Pb2Bi2Se5 (P-3m1) was studied in r2SCAN+rVV10, where its Pb RMS displacement per axis at 0 K equals 0.039 Å, its Bi RMS displacement per axis at 0 K equals 0.038 Å and its Se RMS displacement per axis at 0 K equals 0.045 Å.
tetragonal lithium iodate was studied in r²SCAN, where its Li RMS displacement per axis at 0 K equals 0.086 Å, its I RMS displacement per axis at 0 K equals 0.040 Å and its O RMS displacement per axis at 0 K equals 0.072 Å.
Ba2Cu3O5 (Immm) was studied in r²SCAN, where its Ba RMS displacement per axis at 0 K equals 0.037 Å, its Cu RMS displacement per axis at 0 K equals 0.042 Å and its O RMS displacement per axis at 0 K equals 0.062 Å.
Within r²SCAN, Ni2GeSi (P21/m) is found to have a Ni RMS displacement per axis at 0 K of 0.041 Å, a Ge RMS displacement per axis at 0 K of 0.039 Å and a Si RMS displacement per axis at 0 K of 0.047 Å.
Within r²SCAN, AgCuGa2O4 (P-6m2) is found to have an Ag RMS displacement per axis at 0 K of 0.039 Å, a Cu RMS displacement per axis at 0 K of 0.047 Å, a Ga RMS displacement per axis at 0 K of 0.036 Å and an O RMS displacement per axis at 0 K of 0.050 Å.
Within r²SCAN, GeHfS (P4/nmm) is found to have a Hf RMS displacement per axis at 0 K of 0.029 Å, a Ge RMS displacement per axis at 0 K of 0.036 Å and a S RMS displacement per axis at 0 K of 0.045 Å.
BiGa2S4 (P4/nnc) was studied in r²SCAN, where its Bi RMS displacement per axis at 0 K equals 0.037 Å, its Ga RMS displacement per axis at 0 K equals 0.046 Å and its S RMS displacement per axis at 0 K equals 0.054 Å.
europium dichloride (Pnma) was studied in r2SCAN+rVV10, where its Eu RMS displacement per axis at 0 K equals 0.041 Å and its Cl RMS displacement per axis at 0 K equals 0.059 Å.
3R-niobium diselenide was studied in r2SCAN+rVV10, where its Nb RMS displacement per axis at 0 K equals 0.035 Å and its Se RMS displacement per axis at 0 K equals 0.039 Å.
Ca3Mn(SO4)2(OH)6·3H2O (P63/mmc) was studied in r2SCAN+U, where its Ca RMS displacement per axis at 0 K equals 0.050 Å, its Mn RMS displacement per axis at 0 K equals 0.038 Å, its H RMS displacement per axis at 0 K equals 0.141 Å, its S RMS displacement per axis at 0 K equals 0.043 Å and its O RMS displacement per axis at 0 K equals 0.066 Å.
AsCr2 (P4/nmm) was studied in r²SCAN, where its Cr RMS displacement per axis at 0 K equals 0.047 Å and its As RMS displacement per axis at 0 K equals 0.040 Å.
CrO12Ti6 (P-1) was studied in r2SCAN+U, where its Cr RMS displacement per axis at 0 K equals 0.035 Å, its Ti RMS displacement per axis at 0 K equals 0.040 Å and its O RMS displacement per axis at 0 K equals 0.054 Å.
Within r²SCAN, B2O6PtSr (R-3) is found to have a Sr RMS displacement per axis at 0 K of 0.040 Å, a Pt RMS displacement per axis at 0 K of 0.026 Å, a B RMS displacement per axis at 0 K of 0.051 Å and an O RMS displacement per axis at 0 K of 0.056 Å.
Within r²SCAN, Li12Na3O16RbSi4 (I4/m) is found to have a Rb RMS displacement per axis at 0 K of 0.047 Å, a Na RMS displacement per axis at 0 K of 0.069 Å, a Li RMS displacement per axis at 0 K of 0.080 Å, a Si RMS displacement per axis at 0 K of 0.042 Å and an O RMS displacement per axis at 0 K of 0.058 Å.
MnSiZr (Pnma) was studied in r²SCAN, where its Zr RMS displacement per axis at 0 K equals 0.034 Å, its Mn RMS displacement per axis at 0 K equals 0.040 Å and its Si RMS displacement per axis at 0 K equals 0.046 Å.
O4Rb4Sn (P-1) was studied in r²SCAN, where its Rb RMS displacement per axis at 0 K equals 0.053 Å, its Sn RMS displacement per axis at 0 K equals 0.038 Å and its O RMS displacement per axis at 0 K equals 0.071 Å.